Simulation summary

HSE06+D3 predicts that NbS₃-I (space group No. 2) ([100]–[010] shear strain: +3%) has a mean nearest-neighbour (NN) spacing of 2.230 angstrom, a d_min(Nb–first shell) of 2.432 angstrom and a longest Nb–neighbour distance in the first coordination sphere of 2.654 angstrom.

r2SCAN meta-GGA predicts that Hf₄C₃O (space group No. 166) (lattice parameters set to Ti₄C₃O values) has a mean nearest-neighbour (NN) spacing of 2.135 angstrom and an average of the 6 shortest interatomic distances from the Hf site of 2.163 angstrom.